First-principles data

r2SCAN+rVV10 run on glassy silicon-nitrogen-oxygen (43 at.% Si, 50 at.% N and 7 at.% O, ρ = 3.077 g/cm³) (remark: a learned potential made the glass) finished: modulus of elasticity = 268 GPa, average bond length d_avg = 1.751 Å, energy of formation ΔEf = -1.25 eV per atom, hydrostatic pressure P = -2.5 GPa
r2SCAN with HSE06's shift run on glassy Hf₁₇Ti₁₆.₃O₆₆.₇ (remark: a learned potential made the glass) finished: theoretical optical band gap Eg from the Tauc plot = 4.17 eV, refractive index at 633 nm = 2.278
r²SCAN run on amorphous Si70B25Zr5 oxide (remark: a learned potential made the glass) finished: ε(0) = 3.97
r2SCAN+rVV10 run on glassy AgSb₄Se₅ (remark: a learned potential made the glass) finished: density = 5.675 g/cm³, modulus of elasticity = 24.6 GPa, average number of nearest neighbors per atom = 3.13, average bond length d_avg = 2.702 Å, energy of formation ΔEf = -0.130 eV per atom
r²SCAN run on glassy titania (remark: a learned potential made the glass) finished: ε(0) = 33.7
r²SCAN run on glassy Si₃₃.₃Sr₅.₁Al₄.₃O₁₆.₁N₄₁.₃ (remark: a learned potential made the glass) finished: ε(0) = 8.36
r2SCAN with HSE06's shift run on glassy In₂₆.₈Al₁₃.₂O₆₀ (remark: a learned potential made the glass) finished: refractive index at 633 nm = 1.973
r²SCAN run on glassy Zn₁₉.₂Si₈.₆W₇.₅Ga₂.₃O₆₂.₄ (remark: a learned potential made the glass) finished: ε(0) = 8.69
r²SCAN run on amorphous Si49Al17B17Mg17 oxide (remark: a learned potential made the glass) finished: ε(0) = 5.48
r2SCAN+rVV10 run on amorphous Ge40Si20Se27Te13 (remark: a learned potential made the glass) finished: density = 4.485 g/cm³, modulus of elasticity = 40.9 GPa, average number of nearest neighbors per atom = 3.20, average bond length d_avg = 2.462 Å, energy of formation ΔEf = -0.0363 eV per atom
r²SCAN run on glassy Si₁₅.₂Y₁₁.₁Al₁₀.₇O₆₃ (remark: a learned potential made the glass) finished: theoretical Eg including tail states = 4.49 eV
r²SCAN run on glassy La₂₁.₈Hf₁₁.₅Zr₁.₈Te₁.₈O₆₃ (remark: a learned potential made the glass) finished: ε(0) = 23.3